Simulation summary

compound & symmetry & system & theory & remark & result \\
\hline
L21 ScAg2In & - & - & RPBE + Boltzmann transport with electron-phonon scattering & the same calculation in r2SCAN missed its lab check on Hall coefficients for a constant mean free path & ordinary Hall coefficient R_0 in the weak-field limit at 295 K (negative for electron-like carriers) 0.718 ×10⁻¹⁰ m³/C; phonon-limited μ_H(295 K) 3.3 cm²/(V s) \\
La2Ni2Zn & Immm, orthorhombic & r2SCAN-optimized geometry with lattice parameters a < b < c & r²SCAN + spin-orbit coupling + Boltzmann transport with a constant relaxation time & the same calculation in r2SCAN missed its lab check on Hall coefficients for a constant mean free path; a component's sign depends on the scattering that is assumed & ordinary R_H at 295 K (H ∥ a, low-field limit, negative if electron-like) 3.13 ×10⁻¹⁰ m³/C; low-field Hall coefficient R_0 for H ∥ b at T = 295 K 4.85 ×10⁻¹⁰ m³/C; ordinary Hall coefficient R_0 in the low-field limit (T = 295 K, H ∥ c, negative for electrons) 4.53 ×10⁻¹⁰ m³/C; ordinary R_H at 295 K (low-field limit, directional average, negative if electron-like) 4.17 ×10⁻¹⁰ m³/C \\